Simulation summary

Calculations on SrRa2P2O8 in R-3m with DFT (PBEsol) yield a mean electron effective mass of 0.37 electron masses.
Calculations on Zn4SnSiO8 in F-43m (+3.6% shear strain between [110] and [001]) with DFT (r2SCAN) (remark: doubtful: the differences between the cells may be largely numerical noise or rounding) yield a mean electron effective mass of 0.27 electron masses.
With DFT (PBEsol), we obtain for ordered Ge0.25Si0.75O2 in Immm (+3% (010) biaxial strain) a mean electron effective mass of 0.37 electron masses.
Calculations on a two-dimensional crystal of ordered W0.5Mo0.5Te2 (in-plane strain: +1.6%, biaxial) with GLLB-SC yield a mean electron effective mass of 0.35 electron masses.
Calculations on TiAlSnLaO6 in F-43m (-3.6% strain applied along the [001] axis) with DFT (PBEsol) yield a mean electron effective mass of 1.29 electron masses.
Calculations on SiSe2 in C2 with DFT (r2SCAN) yield a mean electron effective mass of 0.51 electron masses.
With DFT (r2SCAN), we obtain for TiCl4 in P2/c (remark: doubtful) a mean electron effective mass of 4.13 electron masses.
With DFT (PBE), we obtain for ordered ZnSn0.25Ge0.25Si0.5N2 in P1 (-2% strain applied along the [100] axis) a mean electron effective mass of 0.22 electron masses.
Calculations on AlGaYN3 in P2_1 (+1.6% strain applied along the [010] axis) with DFT (PBE) yield a mean electron effective mass of 0.78 electron masses.
Calculations on ordered Sn0.625Ge0.375O in Cm (under an applied pressure of 1.5 GPa) with rev-vdW-DF2 yield a mean electron effective mass of 0.36 electron masses.
With DFT (PBE), we obtain for MgO in P6_3mc a mean electron effective mass of 0.34 electron masses.
With PBE+D3(BJ), we obtain for Se in P3_121 (-1% strain applied along the [11-20] axis) a mean electron effective mass of 0.09 electron masses.